Relaxed structures from a DFT study of the aqueous cleavage of the Si-N bond of Si(NH2)(OH)2-NH2 (a cluster model of silicon nitride) by F⁻ with NH4⁺; 3 further explicit waters, its parts already together

They can include metastable forms and fragments. Learned potentials proposed many of the starting structures.

The reactants' complex (1 F, 16 H, 3 N, 5 O and 1 Si atoms, singlet), relaxed in B3LYP-D4 in a continuum of water:
26
pbc="F F F"
N -0.669 -2.51 2.386
Si -0.063 -1.317 1.339
O -0.365 -1.528 -0.196
O 1.474 -1.017 1.805
N -0.898 0.308 1.759
F 2.696 0.722 0.402
N 1.497 -0.293 -1.763
O -2.179 -0.073 -1.423
O 0.593 2.318 0.396
O -0.439 1.861 -2.177
H -0.454 -2.507 3.381
H -1.558 -2.966 2.197
H -0.877 0.519 2.764
H 1.996 -0.326 1.287
H -0.425 1.108 1.27
H -1.884 0.324 1.477
H 0.774 -0.877 -1.252
H 2.027 -0.855 -2.434
H 1.008 0.477 -2.243
H 2.128 0.113 -1.024
H -2.554 -0.607 -2.139
H -1.516 -0.672 -0.959
H 0.249 2.253 -0.522
H 1.437 1.795 0.39
H -0.835 2.542 -2.74
H -1.163 1.209 -1.981

The products' complex (1 F, 16 H, 3 N, 5 O and 1 Si atoms, singlet), relaxed in B3LYP-D4 in a continuum of water:
26
pbc="F F F"
N -0.537 -0.351 -1.724
Si -0.472 1.158 -0.44
O 1.165 1.146 -0.68
O -1.505 1.936 -1.512
N 2.804 2.939 0.604
F -0.427 2.516 0.606
N -2.407 -2.138 0.272
O 1.103 -2.537 -0.471
O 0.915 -1.21 1.966
O -1.119 0.201 0.761
H 0.006 -1.161 -1.381
H -1.486 -0.678 -1.925
H 1.716 1.826 -0.185
H -1.751 2.828 -1.226
H 2.761 2.835 1.621
H 2.539 3.907 0.402
H -2.772 -2.504 1.155
H -3.2 -2.093 -0.373
H 3.789 2.846 0.343
H -1.77 -2.849 -0.096
H 0.598 -3.361 -0.415
H 1.058 -2.152 0.437
H 0.551 -1.73 2.699
H -0.129 -0.075 -2.621
H -1.598 -0.658 0.525
H 0.168 -0.642 1.657

An intermediate (1 F, 16 H, 3 N, 5 O and 1 Si atoms, singlet), relaxed in B3LYP-D4 in a continuum of water:
26
pbc="F F F"
N -1.062 0.224 -1.914
Si -1.39 0.45 -0.214
O -2.637 1.436 0.331
O -0.314 -0.133 0.911
N -0.299 2.098 -0.261
F -2.369 -0.958 -0.17
N -0.508 -2.654 1.887
O 1.488 -0.916 -2.172
O 2.609 1.326 -0.918
O 2.095 0.723 1.767
H -1.696 -0.398 -2.415
H -0.865 1.037 -2.496
H -3.465 0.959 0.484
H 1.199 0.389 1.498
H -0.697 2.819 -0.869
H -0.23 2.514 0.672
H -0.501 -3.353 1.141
H 0.266 -2.887 2.514
H -1.37 -2.804 2.417
H -0.441 -1.08 1.248
H 0.552 -0.584 -2.065
H 1.545 -1.696 -1.599
H 2.292 0.51 -1.369
H 2.574 1.102 0.039
H 2.555 -0.048 2.131
H 0.668 1.927 -0.578

An intermediate (1 F, 16 H, 3 N, 5 O and 1 Si atoms, singlet), relaxed in B3LYP-D4 in a continuum of water:
26
pbc="F F F"
N 0.202 0.832 1.342
Si -1.344 0.199 0.772
O -0.988 -1.456 1.291
O -2.679 0.289 1.809
N -1.504 -0.363 -0.884
F -1.718 1.856 0.189
N 1.212 -2.546 0.11
O 0.002 3.057 -1.576
O 2.037 1.315 -0.659
O 0.986 -0.805 -2.101
H 0.671 0.274 2.055
H 0.186 1.804 1.648
H -0.991 -1.571 2.251
H -3.117 1.15 1.78
H -1.84 -1.319 -0.992
H -2.014 0.247 -1.519
H 1.111 -3.545 -0.091
H 2.067 -2.399 0.656
H 0.368 -2.187 0.646
H 1.538 -0.077 -1.739
H 0.818 2.562 -1.355
H -0.662 2.669 -0.968
H 1.416 1.091 0.104
H 2.894 1.524 -0.259
H 1.266 -2.002 -0.785
H 0.081 -0.598 -1.728

An intermediate (1 F, 16 H, 3 N, 5 O and 1 Si atoms, singlet), relaxed in B3LYP-D4 in a continuum of water:
26
pbc="F F F"
N -2.459 -0.654 0.572
Si -0.948 0.674 0.468
O 0.133 -0.529 0.266
O -1.382 1.056 2.057
N -1.77 1.426 -0.851
F 0.256 1.962 0.462
N 2.566 -0.03 0.898
O 1.054 -0.758 -2.208
O 1.973 1.869 -1.72
O -0.126 -3.022 1.06
H -2.301 -1.314 1.339
H -3.374 -0.224 0.733
H -2.535 -1.217 -0.28
H -0.853 1.778 2.425
H -1.321 2.164 -1.384
H -2.515 0.982 -1.377
H 2.64 0.423 1.813
H 3.127 -0.887 0.909
H 1.485 -0.25 0.647
H 2.944 0.606 0.187
H 0.634 -0.712 -1.296
H 0.311 -0.781 -2.828
H 1.384 2.025 -0.955
H 1.709 0.971 -2.02
H -0.055 -2.069 0.741
H -0.578 -3.489 0.343

An intermediate (1 F, 16 H, 3 N, 5 O and 1 Si atoms, singlet), relaxed in B3LYP-D4 in a continuum of water:
26
pbc="F F F"
N 1.986 0.333 0.124
Si 0.819 -0.946 -0.186
O -0.76 -0.572 -0.225
O 1.284 -2.57 -0.21
N 0.695 -1.229 1.827
F 1.09 -0.785 -1.892
N -1.253 1.285 -1.969
O 0.553 2.72 -0.191
O -1.444 1.422 1.457
O -2.512 -2.265 0.771
H 2.686 0.465 -0.604
H 2.447 0.377 1.032
H 0.404 -0.376 2.313
H 1.496 -2.881 -1.101
H -0.019 -1.933 2.032
H 1.563 -1.55 2.266
H -0.661 2.05 -1.603
H -2.233 1.584 -1.973
H -1.097 0.426 -1.29
H -0.968 1.056 -2.925
H 1.119 1.904 -0.055
H 1.166 3.47 -0.188
H -0.848 2.1 1.087
H -1.232 0.629 0.89
H -1.835 -1.638 0.369
H -2.444 -3.075 0.245
